Calculated properties

Q: What does PBEsol give for orthorhombic Ca$_2$SnO$_4$ (space group Pbam, no. 55) (at 3 GPa) (remark: without LO-TO splitting)?
A: The highest zone-center phonon is 612 cm⁻¹.

Q: What does PBEsol give for cubic Y$_2$AgSn (space group Fm$\bar{3}$m, no. 225)?
A: The bulk modulus is 74 GPa.

Q: What does r2SCAN+D3(BJ)-ATM give for AgAlF6 (space group R-3)?
A: The volume is 11.6 Å³ per atom.

Task: estimate the r2SCAN result for monoclinic GaAl$_3$P$_3$As (space group Pm, no. 6).
Answer: highest zone-centre vibration of the computed cell 434.3 cm⁻¹

Q: What does PET-OMat-S (machine-learned potential) give for Zn4InGaO7 (space group P63/mmc) (+2% uniaxial strain along [1-100])?
A: The volume is 12.4 Å³ per atom.

Q: What does AM05+U+SOC give for cubic Cs$_2$CuPbF$_6$ (space group Fm$\bar{3}$m, no. 225) (on the lattice of Cs2AgPbF6)?
A: The density of states within about 0.2 eV of the Fermi level is 0.369 states/eV per atom, the largest spin moment on one atom is 0.669 μB and the largest orbital moment on one atom, in size is 0.117 μB.

Task: estimate the HSE06+D3(BJ) result for rhombohedral MgTl$_2$O$_2$ (space group R$\bar{3}$m, no. 166).
Answer: theoretical smallest direct gap 1.556 eV

Q: What does PBEsol give for GdLaON (space group P2/m)?
A: The Poisson's ratio (Hill average) is 0.255, the longitudinal speed of sound in a polycrystal is 5.533 km/s, the transverse speed of sound in a polycrystal is 3.174 km/s and the elastic Debye temperature is 418.4 K.

Q: What does PET-OMat-S (machine-learned potential) give for Y4P3Sb (space group Cmmm)?
A: The formation energy is -1.49 eV per atom.

Q: What does TASK give for tetragonal Sr$_2$Ag$_2$SeTeF$_2$ (space group P4mm, no. 99)?
A: The hole mass (harmonic mean over directions) is 0.677 m_e.

Task: estimate the MS-PBEl result for CaAuCuGe2 (space group I-4m2).
Answer: formation energy -0.46 eV per atom

Q: What does LDA (VWN) give for tetragonal PtPd$_2$Si$_2$ (space group P4/mbm, no. 127)?
A: The theoretical band gap is 0.00 eV.